First-principles data

Formula  System  Theory  Remark  Result
amorphous In-Ga-Zn-O (In:Ga:Zn = 3:1:2)  O atom (of a hydroxyl; neighbours Zn at 1.97 Å (which has 5 O), In at 2.31 Å (5 O), In at 2.34 Å (5 O); H at 0.998 Å; 1.0 Å from the defect) at interstitial H (charge +1; as a hydroxyl; nearest metals Zn at 2.3 Å, Zn at 2.3 Å, In at 2.6 Å, In at 2.9 Å and In at 3.0 Å)  r2SCAN with a full core hole  such values missed their lab check; a learned potential made the glass  O K-edge onset energy relative to that of the same atom in the defect-free cell 1.63 eV; shift in the center of gravity of the O K-edge absorption relative to the same atom without the defect 1.04 eV
hydroxylated α-cristobalite SiO<sub>2</sub>(101) (single silanols, 4.9 OH/nm²)  Mo atom (in C8H20MoN3; bonded to 3 N, and to O of the surface) of the adsorbed product of the step O-Mo(NtBu)2(NMe2)* + NH3 → O-Mo(NtBu)2(NH2)* + HNMe2 (earlier: Mo(NtBu)2(NMe2)2 binds at O-H and loses NMe2 as HNMe2), 0.61 nm⁻² coverage  r2SCAN ΔSCF on r2SCAN+rVV10 geometries  not checked against measurements; the product may have lower forms; less sure for a transition metal in a compound  core-level Mo 3d5/2 binding-energy shift (relative to Mo bonded to 4 N in gaseous Mo(NtBu)2(NMe2)2) 1.35 eV; initial-state part of the Mo 3d5/2 shift (relative to Mo bonded to 4 N in gaseous Mo(NtBu)2(NMe2)2) 1.68 eV; final-state (screening) part of the Mo 3d5/2 shift (relative to Mo bonded to 4 N in gaseous Mo(NtBu)2(NMe2)2) -0.33 eV